Calculated properties

Calculations on gaseous Ir(thd)(CO)⁻ (doublet, anion of: carbonyl(2,2,6,6-tetramethyl-3,5-heptanedionato)iridium) with ωB97X-D3(BJ) yield a zero-point vibrational energy of 7.919 eV. With LAK + defect scattering theory, we obtain for the Si self-interstitial (Si$_{\mathrm{i}}$) in Hf1 Si2 (Cmcm) (remark: not checked against measurements; another form has nearly the same energy) a Tr(Δρ$_0$)/(3c) (c → 0) of 57.1 μΩ cm per at.%. Calculations on an O atom (bonded to 1 In, 1 Ga and 1 Zn; 3.77 Å from the defect) at interstitial H (charge +1; as a hydroxyl; nearest metals In at 2.6 Å, In at 2.7 Å, In at 2.7 Å, Zn at 2.9 Å and Ga at 3.0 Å) in a-In–Ga–Zn–O with cation ratio In:Ga:Zn = 3:1:2 with HSE06 on r²SCAN geometries (remark: such values missed their lab check; a learned potential made the glass; the structure isn't a minimum in HSE06) yield a NQCC C_Q for ¹⁷O of 5.06 MHz. Calculations on the gas-phase reaction Si(CH3)3(NHSi(CH3)3) + cyclo[NHSiH2NHSiH2] → Si(CH3)3(NHSiH2NHSiH2NHSi(CH3)3) (second reactant: a molecular model of a silazane ring of two Si; surface modeled: silicon nitride) with ωB97X-D3(BJ) yield a separation in the product of the silicon and nitrogen atoms whose bond was cleaved of 4.01 Å, a Mayer's bond order for the ruptured silicon-nitrogen bond in the reaction product of 0.02, a Si-N distance (shorter new bond in the product) of 1.72 Å, a Si-N Mayer bond order (shorter new bond in the product) of 1.10, a Si-N distance (longer new bond in the product) of 1.74 Å and a Si-N Mayer bond order (longer new bond in the product) of 1.04.